DFT results

formula; system; functional; remark; isotropic ⁶⁹Ga hyperfine coupling a [MHz]; axial ⁶⁹Ga hyperfine coupling b (A∥ = a + 2b) [MHz]
wurtzite gallium mononitride; pair made of substitutional phosphorus on the nitrogen site and substitutional boron on the gallium site, charge +1, spin 1/2, about Cs symmetry, nucleus: Ga with 3 N at 1.92 to 1.93 Å and 1 P at 2.26 Å, 2.26 Å from the atom with the most spin; PBEsol on HSE06 geometries; "this charge is never the stable one; the isotropic part lacks core polarization"; -26.8; 2.32